Simulation summary

When titanium aluminum carbide (Ti₂AlC) (space group P6₃/mmc, hexagonal) (Mₙ₊₁AXₙ structure, (10-10) plane sheared along [-12-10], remaining stresses relaxed to zero) is calculated with r2SCAN meta-GGA, the min. Al-Al distance at max. stress (neighbors defined at zero strain) is 2.88 angstrom, the length of the longest original Al–Al bond at the stress maximum is 3.41 angstrom, the shortest Ti–C bond length at peak stress among bonds present in the unstrained crystal is 2 angstrom, the length of the longest original Ti–C bond at the stress maximum is 2.24 angstrom, the shortest Ti–Al bond length at peak stress among bonds present in the unstrained crystal is 2.87 angstrom and the length of the longest original Ti–Al bond at the stress maximum is 2.94 angstrom.